Calculated properties

formula, space group, case, method, remark, result
TiTaMo2, Pmmm, -, DFT (PBEsol), -, bulk resistivity at room temperature 15 μΩ·cm
B8CrV3, P6/mmm, -, MACE-MPA-0 (machine-learned potential), -, E_f -0.7 eV atom⁻¹
CrAl5, P6322, -, PET-OMAD-S (machine-learned potential), without LO-TO splitting, maximum zone-center phonon frequency (no LO-TO splitting) 407 cm⁻¹
Cd2MnS3, P6_3mc, +3% (11-20) biaxial strain, DFT (r2SCAN), not the ground state, average volume per atom 25 Å³/atom
Al5NbRuTi, P4/mmm, -, DFT (LDA), -, average DOS within approximately ±0.2 eV of the Fermi level 0.692 states/eV per atom
S4Se2TiV2, P-3m1, -, HISS, -, calculated Eg 0.0 eV
CoGe2Hf2Zn, P3m1, -, r2SCAN+rVV10, -, average volume per atom 16 Å³/atom
ordered Zn0.5Hg0.5Te, P3m1, "under biaxial strain of +3% in the (11-20) plane, other dimensions fixed", SevenNet-l3i5 (machine-learned potential), without LO-TO splitting, maximum zone-center phonon frequency (no LO-TO splitting) 148 cm⁻¹